Q: What does DD-PBE0 on HSE06 geometries give for the Cu-vacancy pair (Cu_{Zn}–v_{Zn}) in B4 ZnO (charge +1, spin 2, about C1 symmetry, nucleus: Zn with 4 O at 1.94 to 2.01 Å, 4.55 Å from the atom with the most spin) (remark: the ground state is unsure; sensitive to the k-mesh; the isotropic part lacks core polarization)?
A: The a_iso(⁶⁷Zn) is -5.09 MHz and the b(⁶⁷Zn) (hyperfine convention A∥ = a + 2b) is -0.51 MHz.

Task: estimate the PBEsol on HSE06 geometries result for a native Ga interstitial (Ga_{i}) in monoclinic InGaZnO4 (P2/m, #10) (Ga and Zn ordered in rows, charge +2, spin 1/2, about Cs symmetry, nucleus: Zn with 5 O at 1.93 to 2.14 Å, 4.81 Å from the atom with the most spin, mean of 2 alike) (remark: this charge is never the stable one; the isotropic part lacks core polarization).
Answer: a_iso(⁶⁷Zn) 12.7 MHz and b(⁶⁷Zn) (hyperfine convention A∥ = a + 2b) 0.25 MHz